nitrogen-on-oxygen substitutional defect in InGaZnO4 (amorphous), at an O site originally bonded to Ga at 1.88 Å, Ga at 1.96 Å, Zn at 2.08 Å, In at 2.28 Å by r2SCAN (remark: a learned potential made the glass; not checked against measurements, and a related check on crystals missed; a single hole may be bound too weakly; one site in one model; includes a lasting rearrangement of the glass) => transition level below conduction band (+1/0) 0.24 eV, transition level above valence band (+1/0) 1.25 eV